{"compound": "GaBAs2", "space_group": "#156", "method": "PBEsol", "V/N [Å3/atom]": 17.9}
{"compound": "rhombohedral Al4C3", "system": "(11-20) surface plane, 8.3 Å slab", "method": "PBE", "remark": "doubtful: it includes the strain energy of another functional's geometry", "surface energy γ [J/m2]": 1.96}
{"compound": "Fe2PBr", "space_group": "#99", "system": "2D sheet, 2-layer slab", "method": "PBE+D3(BJ)", "DOS near EF (about ±0.2 eV) [states/eV per atom]": 0.653, "spin polarization near the Fermi level [%]": -13.23, "maximum local spin moment [μB]": 2.258}
{"compound": "NiRuGe2", "space_group": "#123", "system": "(1 1 0) surface plane, 8.6 Å slab", "method": "PBEsol", "vacuum work function [eV]": 4.68}
{"compound": "CdScMgSr", "space_group": "#99", "system": "(1 1 0) surface plane, 10.4 Å slab", "method": "LDA", "average distance from each atom to its closest neighbor [Å]": 3.003, "slab thickness between the outermost nuclei [Å]": 8.655, "minimum interatomic distance [Å]": 2.810}
{"compound": "MgSiTe3", "space_group": "R3m", "system": "sheet, 1 layer", "method": "rVV10", "E_form [eV/atom]": -0.09}
{"compound": "Na3HF2", "space_group": "#12", "system": "(1 0 0) surface plane, 15.1 Å slab", "method": "PBEsol", "valence band maximum below the vacuum level [eV]": 4.46}
{"compound": "ordered In0.5Ga0.5S", "space_group": "#187", "system": "Ga-site Sn (SnGa), 1 of 8 replaced", "method": "LDA", "remark": "doubtful: it includes the strain energy of another functional's geometry", "energy of substitution [eV]": 1.47}
{"compound": "GaAlBAs3", "space_group": "P3m1", "system": "(11-20) surface, 5.8 Å film", "method": "PET-OMat-S (machine-learned potential)", "surface energy γ [J/m2]": 0.45}
{"compound": "PdAuSn8", "space_group": "C222", "system": "(010) surface, 17.7 Å film", "method": "RPBE", "DOS near EF (about ±0.2 eV) [states/eV per atom]": 0.461}
{"compound": "Al5P2As3", "space_group": "Cm", "method": "PBE0@PBE", "theoretical band-gap energy [eV]": 2.72}
{"compound": "ordered In0.5Ga0.5S0.25Se0.75", "space_group": "#156", "system": "Ga-site Cd (CdGa) (site 2 of 2), 1 of 8 replaced", "method": "HSE06", "theoretical largest spacing between adjacent energy levels near the Fermi level [eV]": 0.906, "theoretical highest occupied to lowest unoccupied eigenvalue gap [eV]": 0.000}